Simulation summary

SnGeSi10 in P3m1, #156
functional: SevenNet-0 (machine-learned potential)
bulk modulus K: 76 GPa

LuFe2CoC in P4/mmm, #123
functional: SevenNet-l3i5 (machine-learned potential)
remark: doubtful: the cell is unstable against strain in DFT
bulk modulus K: 212 GPa

Ta3TiMn8W4 in Pm-3m
functional: PET-OMat-S (machine-learned potential)
bulk modulus K: 245 GPa

Rh2CoAl3 in P4/mmm, #123
functional: PET-OMat-S (machine-learned potential)
bulk modulus K: 183 GPa

CuAlBr4 in I-4, #82, with the lattice vectors of CuGaBr4
functional: GGA-PBEsol
bulk modulus K: 8 GPa

MoCuCo in P21/m
functional: GGA-PBEsol
bulk modulus K: 248 GPa

RbKGeF6 in P312, #149
functional: GGA-PBEsol
bulk modulus K: 20 GPa

Y2Pb in P4/nmm, #129
functional: PET-MAD-S 1.6 (machine-learned potential)
bulk modulus K: 58 GPa